DFT results

europium tin sulfide EuSnS2 (space group P21/c, monoclinic) by r2SCAN+rVV10 -> minimum tin–sulfur bond distance d_min 2.59 angstrom, minimum europium–sulfur bond distance d_min 2.94 angstrom
rhombohedral erbium oxyfluoride by r2SCAN -> minimum erbium–oxygen bond distance d_min 2.23 angstrom, minimum erbium–fluorine bond distance d_min 2.38 angstrom
thallium copper technetium chloride TlCu2TcCl8 (space group P-1, triclinic) by r2SCAN+rVV10 -> minimum copper–chlorine bond distance d_min 2.22 angstrom, minimum technetium–chlorine bond distance d_min 2.33 angstrom, minimum thallium–chlorine bond distance d_min 3.12 angstrom
HgUBr6 (space group P-1) by r2SCAN+U -> minimum mercury–bromine bond distance d_min 2.58 angstrom, minimum uranium–bromine bond distance d_min 2.74 angstrom
La3Ga (space group P63/mmc) by r2SCAN -> minimum lanthanum–gallium bond distance d_min 3.25 angstrom, nearest-neighbour spacing d(La–La) 3.25 angstrom
KSm2Sb3Se8 (space group Pnma, orthorhombic) by r2SCAN+rVV10 -> minimum antimony–selenium bond distance d_min 2.61 angstrom, minimum samarium–selenium bond distance d_min 2.87 angstrom, minimum potassium–selenium bond distance d_min 3.31 angstrom
BaAu2Ga6 (space group P4/mmm) by r2SCAN -> minimum gold–gallium bond distance d_min 2.64 angstrom, nearest-neighbour spacing d(Ga–Ga) 2.81 angstrom, minimum barium–gallium bond distance d_min 3.53 angstrom
La-Mg-Ag compound La3Mg2Ag (space group P4/mmm, tetragonal) by r2SCAN -> minimum lanthanum–silver bond distance d_min 3.32 angstrom, minimum lanthanum–magnesium bond distance d_min 3.41 angstrom
calcium copper fluoride CaCu2F6 (space group I4/mmm, tetragonal) by r2SCAN+U -> minimum copper–fluorine bond distance d_min 1.84 angstrom, minimum calcium–fluorine bond distance d_min 2.45 angstrom
AgAuAl (space group I4mm) by r2SCAN -> minimum gold–aluminum bond distance d_min 2.68 angstrom, minimum silver–aluminum bond distance d_min 2.78 angstrom
K3AsSe3 (space group P213) by r2SCAN+rVV10 -> minimum arsenic–selenium bond distance d_min 2.41 angstrom, minimum potassium–selenium bond distance d_min 3.22 angstrom
YAsS (space group I4/mmm, tetragonal) by r2SCAN -> nearest-neighbour spacing d(As–As) 2.70 angstrom, minimum yttrium–sulfur bond distance d_min 2.79 angstrom